{"formula": "(100)-oriented PdSeS surface", "sg": "Pca2_1", "case": "8.8 Å film", "xc": "r²SCAN", "calculated band gap [eV]": 0.79, "experiment": "bulk PdSeS (PdS2 type): band gap = 0.65 eV"}
{"formula": "Sc2YN3", "sg": "Immm", "xc": "PBEsol", "lowest optical phonon at the zone centre (negative if imaginary) [cm⁻¹]": 161.4}
{"formula": "α-AuTi", "case": "neutral antisite Ti on the Au sublattice (Ti(Au)), 32-atom cell, Au-rich", "xc": "PBE", "formation energy [eV]": 2.18}
{"formula": "Ti3CN2", "sg": "I4/mmm", "case": "neutral vacancy on the Ti sublattice (V(Ti)) (next to 4 C and 2 N), 30-atom cell, from the pure elements", "xc": "optB88-vdW", "remark": "doubtful: it includes the strain energy of another functional's geometry", "formation energy [eV]": 5.87}
{"formula": "Ru4LaP12", "sg": "Im-3", "case": "Co-for-Ru substitution (Co(Ru)), 1 in 8", "xc": "vdW-DF-C09", "remark": "doubtful", "density of states within about 0.4 eV of the Fermi level [states/eV per atom]": 0.183}
{"formula": "NbScN2O", "sg": "Cmmm", "xc": "r²SCAN", "volume [Å³/atom]": 16.3}
{"formula": "(11-20)-oriented CaCdAsCl surface", "sg": "P-6m2", "case": "4.7 Å film", "xc": "PBE", "ionization energy [eV]": 4.74}
{"formula": "rock-salt AlAs", "sg": "Fm-3m", "case": "neutral As-on-Al antisite, 54-atom cell", "xc": "r²SCAN", "density of states within about 0.4 eV of the Fermi level [states/eV per atom]": 0.327}
{"formula": "(110)-oriented chalcopyrite cadmium tin phosphide surface", "sg": "I-42d", "case": "4.2 Å film", "xc": "r²SCAN", "ionization energy [eV]": 5.76}
{"formula": "GeSiCSn", "sg": "R3m", "case": "(11-20) surface, 7.4 Å film", "xc": "WC", "ionization energy [eV]": 4.46}
{"formula": "graphite (C)", "sg": "P63/mmc", "case": "sheet, 4 layers", "xc": "vdW-DF-cx", "cleavage energy [J/m2]": 0.51}
{"formula": "lanthanum aluminate", "sg": "I4/mcm", "case": "neutral vacancy on the Al sublattice (V(Al)), 40-atom cell, from the pure elements", "xc": "SevenNet-0 (machine-learned potential)", "formation energy [eV]": 11.18}